{"formula": "MgIn₁₂Sn₃", "sg": "P4/mmm", "case": "neutral antisite magnesium on the indium sublattice (MgIn) (site 4 of 5), 32-atom simulation cell", "xc": "r²SCAN", "density of states within about 0.4 eV of the Fermi level [states/eV per atom]": 0.422}
{"formula": "Ba4CaInAl5", "sg": "P-6m2", "xc": "HSE", "density of states within about 0.4 eV of the Fermi level [states/eV per atom]": 0.483}
{"formula": "Au4In3Sb", "sg": "Pmm2", "xc": "HSE", "remark": "doubtful: it relaxed to a cell whose proportions differ from the given one's by over 8%", "density of states within about 0.4 eV of the Fermi level [states/eV per atom]": 0.310}
{"formula": "PtPd", "sg": "P-6m2", "xc": "r²SCAN", "density of states within about 0.4 eV of the Fermi level [states/eV per atom]": 1.652}
{"formula": "Mg3In", "sg": "P63/mmc", "case": "neutral In-on-Mg antisite, 24-atom cell", "xc": "HSE", "density of states within about 0.4 eV of the Fermi level [states/eV per atom]": 0.373}
{"formula": "HfCoPtIn", "sg": "R3m", "case": "mercury substituting for indium (HgIn), site fraction 1/8", "xc": "HSE", "density of states within about 0.4 eV of the Fermi level [states/eV per atom]": 0.225, "net spin moment of the cell [μB]": 0.037, "largest spin moment on one atom [μB]": 1.869}
{"formula": "Ca2RuIrO6", "sg": "C2/m", "xc": "GGA-PBEsol", "density of states within about 0.4 eV of the Fermi level [states/eV per atom]": 0.605, "spin polarisation near the Fermi level [%]": -2.25, "largest spin moment on one atom [μB]": 0.197}
{"formula": "CoS", "sg": "P-3m1", "case": "bismuth substituting for cobalt (BiCo), site fraction 1/18", "xc": "r²SCAN", "density of states within about 0.4 eV of the Fermi level [states/eV per atom]": 0.592, "spin polarisation near the Fermi level [%]": 13.02, "largest spin moment on one atom [μB]": 2.067}
{"formula": "Ca₃Pt₂Rh₂Ge₄", "sg": "Immm", "case": "neutral antisite platinum on the rhodium sublattice (PtRh), 33-atom simulation cell", "xc": "r2SCAN+D3(BJ)-ATM", "density of states within about 0.4 eV of the Fermi level [states/eV per atom]": 0.379}
{"formula": "MoRu6Co3", "sg": "P3m1", "case": "Ir substituting for Co (next to 9 Co and 3 Mo), 16.7% Ir", "xc": "GGA-PBEsol", "density of states within about 0.4 eV of the Fermi level [states/eV per atom]": 0.990, "spin polarisation near the Fermi level [%]": -7.29, "net spin moment of the cell [μB]": 6.278, "largest spin moment on one atom [μB]": 1.438}
{"formula": "HfZr₄CN₄", "sg": "I4mm", "case": "niobium substituting for zirconium (NbZr) (site 3 of 4), site fraction 1/20", "xc": "r²SCAN", "density of states within about 0.4 eV of the Fermi level [states/eV per atom]": 0.279}
{"formula": "Y₃TaPt₁₂", "sg": "P4/mmm", "case": "neutral platinum monovacancy (VPt) (site 2 of 5), 32-atom simulation cell", "xc": "r2SCAN-L", "density of states within about 0.4 eV of the Fermi level [states/eV per atom]": 0.482}
{"formula": "Y₆MgZn₃Ga₂", "sg": "Cm", "xc": "GGA-PBEsol", "density of states within about 0.4 eV of the Fermi level [states/eV per atom]": 0.776, "shear modulus (Hill average) [GPa]": 35.72, "Young's modulus (Hill average) [GPa]": 90.50, "highest zone-centre vibration of the computed cell [cm⁻¹]": 247.5, "energy of mixing from Y3Zn2Ga and Y3Mg2Ga in the P-3m1 structure [meV/atom]": -4.247, "Poisson's ratio (Hill average)": 0.267}
{"formula": "Ge₂SnTe₄", "sg": "P-1", "case": "bismuth substituting for germanium (BiGe), site fraction 1/10", "xc": "optB86b-vdW", "density of states within about 0.4 eV of the Fermi level [states/eV per atom]": 0.403}
{"formula": "Pd₁₃Cu₃", "sg": "Amm2", "xc": "N12", "density of states within about 0.4 eV of the Fermi level [states/eV per atom]": 1.447}
{"formula": "PtCuTe4", "sg": "P2/m", "case": "Ag substituting for Cu, 1 in 8", "xc": "HSE", "density of states within about 0.4 eV of the Fermi level [states/eV per atom]": 0.360}